Simulation summary

crystal  case  functional  remark  result
reaction CoCp2* → Co(cyclo[CCHCHCHCH])(Cp)* + H* on Co/Si-terminated CoSi(100) precovered with 14.1 Si per nm²  1.56 nm² cell  harmonic transition-state theory on optB88-vdW//rev-vdW-DF2  the same calculation in rev-vdW-DF2 missed its lab check on clean surfaces' barriers; may be too fast, as any rise to the separated fragments isn't counted  base-10 logarithm of the forward reaction rate constant in s⁻¹ at 200 °C 7.5; base-10 logarithm of the forward reaction rate constant in s⁻¹ at 300 °C 8.4; base-10 logarithm of the forward reaction rate constant in s⁻¹ at 400 °C 9.0; log10 of the reactive sticking coefficient at 300 °C -0.2
elementary step Mo(NH3)I2* → Mo(NH2)(HI)I* on β-Mo2N(001) with Mo/N termination  -  harmonic transition-state theory on r2SCAN+rVV10//rev-vdW-DF2  the same calculation in rev-vdW-DF2 missed its lab check on barriers; the barrier may be far too high, as the path may not begin at the reactant's lowest pose; only an estimate, as no saddle converged  base-10 logarithm of the forward reaction rate constant in s⁻¹ at 200 °C -12.6; base-10 logarithm of the forward reaction rate constant in s⁻¹ at 300 °C -7.9; base-10 logarithm of the forward reaction rate constant in s⁻¹ at 400 °C -4.6; base-10 logarithm of the reverse reaction rate constant in s⁻¹ at 300 °C 3.3
Al(N(CH3)2)I* → AlI* + N(CH3)2* on the Al-terminated D0_23-ZrAl3(110) surface  -  harmonic transition-state theory on r2SCAN+rVV10//rev-vdW-DF2  the same calculation in rev-vdW-DF2 missed its lab check on barriers  base-10 logarithm of the forward reaction rate constant in s⁻¹ at 200 °C 3.0; base-10 logarithm of the forward reaction rate constant in s⁻¹ at 300 °C 4.8; base-10 logarithm of the forward reaction rate constant in s⁻¹ at 400 °C 6.1; log10(k_rev/s⁻¹) at 300 °C, per site at unit coverages 5.6
decomposition of SiF2I2* into SiFI2* and F* over Ni/Si-terminated NiSi(010) (lattice constants ordered b < a < c)  -  harmonic transition-state theory on optB88-vdW//rev-vdW-DF2  the same calculation in rev-vdW-DF2 missed its lab check on barriers; the path may rise further; only an estimate, as no saddle converged  base-10 logarithm of the forward reaction rate constant in s⁻¹ at 200 °C 10.1; base-10 logarithm of the forward reaction rate constant in s⁻¹ at 300 °C 10.4; base-10 logarithm of the forward reaction rate constant in s⁻¹ at 400 °C 10.7; log10(k_rev/s⁻¹) at 300 °C, per site at unit coverages -0.2; log10 of the reactive sticking coefficient at 300 °C -0.9
reaction Al(N(CH3)2)3I* → Al(N(CH3)2)3* + I* on Al/Cu-terminated θ-CuAl2(101)  -  harmonic transition-state theory on optB88-vdW//rev-vdW-DF2  the same calculation in rev-vdW-DF2 missed its lab check on barriers  base-10 logarithm of the forward reaction rate constant in s⁻¹ at 200 °C 7.3; base-10 logarithm of the forward reaction rate constant in s⁻¹ at 300 °C 8.4; base-10 logarithm of the forward reaction rate constant in s⁻¹ at 400 °C 9.1; log10(k_rev/s⁻¹) at 300 °C, per site at unit coverages 3.2
reaction Ni(dmap)2* → Ni(dmap)* + dmap* on Al/Ni-terminated NiAl(110) precovered with 21.9 Ni per nm²  1.64 nm² cell, dmap: 1-dimethylamino-2-propoxide  harmonic transition-state theory on rev-vdW-DF2  this method missed its lab check on clean surfaces' barriers; the program warned about an electronic state; DFT didn't follow the whole path; may be too fast, as any rise to the separated fragments isn't counted  base-10 logarithm of the forward reaction rate constant in s⁻¹ at 200 °C 9.7; base-10 logarithm of the forward reaction rate constant in s⁻¹ at 300 °C 10.3; base-10 logarithm of the forward reaction rate constant in s⁻¹ at 400 °C 10.7; log10 of the reactive sticking coefficient at 300 °C 0.0
Pt(CH2CHCH2)2* + H* -> Pt(CH2CHCH2)* + CH3CHCH2* on Pt (111)  -  harmonic transition-state theory on r2SCAN+rVV10//rev-vdW-DF2  the same calculation in rev-vdW-DF2 missed its lab check on barriers; the saddle is only one stage's, and another may be higher; DFT didn't follow the whole path  lg(kf/s⁻¹) at 200 °C, site-normalised, unit coverages 1.1; lg(kf/s⁻¹) at 300 °C, site-normalised, unit coverages 3.4; lg(kf/s⁻¹) at 400 °C, site-normalised, unit coverages 5.0; log10(k_rev/s⁻¹) at 300 °C, per site at unit coverages 3.6
surface step Al(CH3)2(C5H5)* → Al(CH3)(C5H5)* + CH3* on IrAl(110), Al/Ir-terminated  -  harmonic transition-state theory on rev-vdW-DF2  this method missed its lab check on barriers; an adsorbate's ring lies on the surface, and has nearly left its metal; close to its periodic image, so may depend on the cell's size  base-10 logarithm of the forward reaction rate constant in s⁻¹ at 200 °C 10.0; base-10 logarithm of the forward reaction rate constant in s⁻¹ at 300 °C 10.5; base-10 logarithm of the forward reaction rate constant in s⁻¹ at 400 °C 10.9; log10(k_rev/s⁻¹) at 300 °C, per site at unit coverages 6.8
the reaction SiH2Cl2* → SiHCl2* + H* on Si-terminated NiSi2(111) precovered with 8.7 Cl per nm²  1.15 nm² cell  harmonic transition-state theory on r2SCAN+rVV10//rev-vdW-DF2  the same calculation in rev-vdW-DF2 missed its lab check on clean surfaces' barriers; the surface itself rearranges  base-10 logarithm of the forward reaction rate constant in s⁻¹ at 200 °C -8.9; base-10 logarithm of the forward reaction rate constant in s⁻¹ at 300 °C -5.3; base-10 logarithm of the forward reaction rate constant in s⁻¹ at 400 °C -2.7; log10 of the reactive sticking probability at 300 °C, assuming no blocking by the layer -19.1
decomposition of chemisorbed or physisorbed CH3CHCH2 to surface-bound CH3CHCH and H on Si/Ti-terminated Ti5Si3(0001)  -  harmonic transition-state theory on r2SCAN+rVV10//rev-vdW-DF2  the same calculation in rev-vdW-DF2 missed its lab check on barriers; run without spin, with rev-vdW-DF2's change with spin added; the program warned about an electronic state  base-10 logarithm of the forward reaction rate constant in s⁻¹ at 200 °C 6.8; base-10 logarithm of the forward reaction rate constant in s⁻¹ at 300 °C 7.9; base-10 logarithm of the forward reaction rate constant in s⁻¹ at 400 °C 8.7; log10(k_rev/s⁻¹) at 300 °C, per site at unit coverages -3.8; log10 of the reactive sticking coefficient at 300 °C 0.0
Ru(CH3CH(CH2)CH3)Cl(CO)3* + H* → RuCl(CO)3* + CH3CH(CH3)CH3* on the Al/Ru-terminated RuAl(110) surface  -  harmonic transition-state theory on r2SCAN+rVV10//rev-vdW-DF2  the same calculation in rev-vdW-DF2 missed its lab check on barriers; a ligand is bound by another atom than usual; a much lower path may exist; the slab's lower magnetic state isn't used  lg(kf/s⁻¹) at 200 °C, site-normalised, unit coverages -6.0; lg(kf/s⁻¹) at 300 °C, site-normalised, unit coverages -2.4; lg(kf/s⁻¹) at 400 °C, site-normalised, unit coverages 0.0
the reaction CH3CHCHC* → CH2CHCHC* + H* on Mo/Si-terminated tetragonal MoSi2(110)  -  harmonic transition-state theory on optB88-vdW//rev-vdW-DF2  the same calculation in rev-vdW-DF2 missed its lab check on barriers  base-10 logarithm of the forward reaction rate constant in s⁻¹ at 200 °C 1.7; base-10 logarithm of the forward reaction rate constant in s⁻¹ at 300 °C 3.6; base-10 logarithm of the forward reaction rate constant in s⁻¹ at 400 °C 4.9; log10(k_rev/s⁻¹) at 300 °C, per site at unit coverages 6.1
RhCl(PF3)2(ads) → RhCl(PF3)(ads) + PF3(ads) on B-covered Rh(211), initial B coverage 11.2 atoms nm⁻²  1.78 nm² cell  harmonic transition-state theory on r2SCAN+rVV10//rev-vdW-DF2  the same calculation in rev-vdW-DF2 missed its lab check on clean surfaces' barriers; the surface itself rearranges; a bond is so stretched that an adsorbate may be little more than its pieces; it may split as it lands; the slab's lower magnetic state isn't used; may be too fast, as any rise to the separated fragments isn't counted  base-10 logarithm of the forward reaction rate constant in s⁻¹ at 200 °C 11.1; base-10 logarithm of the forward reaction rate constant in s⁻¹ at 300 °C 11.3; base-10 logarithm of the forward reaction rate constant in s⁻¹ at 400 °C 11.5
reaction Ru(CH3)Cp(CO)2* → Ru(cyclo[CCHCHCHCH])(CH3)(CO)2* + H* on Ru(0001) precovered with 7.5 CO per nm²  1.59 nm² cell  harmonic transition-state theory on rev-vdW-DF2  this method missed its lab check on clean surfaces' barriers; may be too fast, as any rise to the separated fragments isn't counted  base-10 logarithm of the forward reaction rate constant in s⁻¹ at 200 °C 7.7; base-10 logarithm of the forward reaction rate constant in s⁻¹ at 300 °C 8.6; base-10 logarithm of the forward reaction rate constant in s⁻¹ at 400 °C 9.2; log10 of the reactive sticking probability at 300 °C, assuming no blocking by the layer 0.0
CHCHCHCHCCH* + O* -> CHCHCCHCCH* + OH* on Ir (100)  -  harmonic transition-state theory on r2SCAN+rVV10//rev-vdW-DF2  the same calculation in rev-vdW-DF2 missed its lab check on barriers  lg(kf/s⁻¹) at 200 °C, site-normalised, unit coverages 0.9; lg(kf/s⁻¹) at 300 °C, site-normalised, unit coverages 3.0; lg(kf/s⁻¹) at 400 °C, site-normalised, unit coverages 4.5; log10(k_rev/s⁻¹) at 300 °C, per site at unit coverages 0.6
Si2Cl6(ads) → SiCl2SiCl3(ads) + Cl(ads) on NbSi2(10-12) (Si termination, I precoverage 5.2 nm⁻²)  1.53 nm² cell  harmonic transition-state theory on rev-vdW-DF2  this method missed its lab check on clean surfaces' barriers; DFT didn't follow the whole path; may be too fast, as any rise to the separated fragments isn't counted  base-10 logarithm of the forward reaction rate constant in s⁻¹ at 200 °C -0.3; base-10 logarithm of the forward reaction rate constant in s⁻¹ at 300 °C 1.8; base-10 logarithm of the forward reaction rate constant in s⁻¹ at 400 °C 3.3; log10 of the reactive sticking probability at 300 °C, assuming no blocking by the layer -10.5
reaction cyclo[CH2CHCHCHCHCH]* → C6H6* + H* on Si/Ti-terminated C54-TiSi2(131) (axes a < b < c)  -  harmonic transition-state theory on RPBE//rev-vdW-DF2  -  base-10 logarithm of the forward reaction rate constant in s⁻¹ at 200 °C 7.7; base-10 logarithm of the forward reaction rate constant in s⁻¹ at 300 °C 8.8; base-10 logarithm of the forward reaction rate constant in s⁻¹ at 400 °C 9.5; log10(k_rev/s⁻¹) at 300 °C, per site at unit coverages 3.4
elementary step SiH4(ads) + Cl(ads) → SiH3(ads) + HCl(ads) on tetragonal WSi2(112) (Si termination) precovered with 8.0 Cl nm⁻²  1.24 nm² cell  harmonic transition-state theory on optB88-vdW//rev-vdW-DF2  the same calculation in rev-vdW-DF2 missed its lab check on clean surfaces' barriers; the surface itself rearranges; the layer rearranges into a lower form than its reference; the layer has a lower arrangement that the search missed; the barrier may be too high, as the path starts above the reactants' lowest state; the layer rearranges into a higher form than its reference, and a lower one may exist; may include a further rebuilding of the surface  lg(kf/s⁻¹) at 200 °C, site-normalised, unit coverages -12.0; lg(kf/s⁻¹) at 300 °C, site-normalised, unit coverages -7.9; lg(kf/s⁻¹) at 400 °C, site-normalised, unit coverages -5.0
*MoF6 + *SiI3 → *MoF5 + *SiFI3 on Si-terminated Mo5Si3(110)  -  harmonic transition-state theory on r2SCAN+rVV10//rev-vdW-DF2  the same calculation in rev-vdW-DF2 missed its lab check on barriers; the path may rise further; a much lower path may exist; only an estimate, as no saddle converged; further bonds break past the saddle  lg(kf/s⁻¹) at 200 °C, site-normalised, unit coverages -3.2; lg(kf/s⁻¹) at 300 °C, site-normalised, unit coverages -0.3; lg(kf/s⁻¹) at 400 °C, site-normalised, unit coverages 1.7; log10(k_rev/s⁻¹) at 300 °C, per site at unit coverages -0.3
reaction MoH2Cp2* → MoH2(Cp)* + (Cp)* on Mo(110)  -  harmonic transition-state theory on optB88-vdW//rev-vdW-DF2  the same calculation in rev-vdW-DF2 missed its lab check on barriers; an adsorbate's ring lies on the surface, and has nearly left its metal; it probably has a faster way to split  base-10 logarithm of the forward reaction rate constant in s⁻¹ at 200 °C 10.4; base-10 logarithm of the forward reaction rate constant in s⁻¹ at 300 °C 10.9; base-10 logarithm of the forward reaction rate constant in s⁻¹ at 400 °C 11.3
surface reaction Si(CH3)2(CHCH2)* → Si(CH3)(CHCH2)* + CH3* on η2 CuAl(001) (Al/Cu termination, b < c < a setting)  -  harmonic transition-state theory on optB88-vdW//rev-vdW-DF2  the same calculation in rev-vdW-DF2 missed its lab check on barriers; the saddle has no imaginary mode on a rigid slab; the surface itself rearranges  base-10 logarithm of the forward reaction rate constant in s⁻¹ at 200 °C 1.3; base-10 logarithm of the forward reaction rate constant in s⁻¹ at 300 °C 3.3; base-10 logarithm of the forward reaction rate constant in s⁻¹ at 400 °C 4.8; log10(k_rev/s⁻¹) at 300 °C, per site at unit coverages 4.4
CH2CHCCH(ads) → CH2CHCC(ads) + H(ads) on Al-terminated Ni2Al3(10-11)  -  harmonic transition-state theory on optB88-vdW//rev-vdW-DF2  the same calculation in rev-vdW-DF2 missed its lab check on barriers  base-10 logarithm of the forward reaction rate constant in s⁻¹ at 200 °C -2.0; base-10 logarithm of the forward reaction rate constant in s⁻¹ at 300 °C 0.8; base-10 logarithm of the forward reaction rate constant in s⁻¹ at 400 °C 2.7; log10(k_rev/s⁻¹) at 300 °C, per site at unit coverages 2.7; log10 of the reactive sticking coefficient at 300 °C 0.0
reaction CoCp(CO)2* → CoCp(CO)* + CO* on Si-terminated CoSi2(111) precovered with 8.1 H per nm²  1.49 nm² cell  harmonic transition-state theory on optB88-vdW//rev-vdW-DF2  the same calculation in rev-vdW-DF2 missed its lab check on clean surfaces' barriers; the layer has a lower arrangement that the search missed; may be too fast, as any rise to the separated fragments isn't counted  base-10 logarithm of the forward reaction rate constant in s⁻¹ at 200 °C 5.1; base-10 logarithm of the forward reaction rate constant in s⁻¹ at 300 °C 6.3; base-10 logarithm of the forward reaction rate constant in s⁻¹ at 400 °C 7.2; log10 of the reactive sticking probability at 300 °C, assuming no blocking by the layer 0.0
the reaction Zn(C2H5)* + WOF4* → Zn(C2H5)F* + WOF3* on W(110)  -  harmonic transition-state theory on RPBE//rev-vdW-DF2  a lower path, on which other bonds change too, may exist; only an estimate, as no saddle converged  lg(kf/s⁻¹) at 200 °C, site-normalised, unit coverages 0.3; lg(kf/s⁻¹) at 300 °C, site-normalised, unit coverages 2.6; lg(kf/s⁻¹) at 400 °C, site-normalised, unit coverages 4.1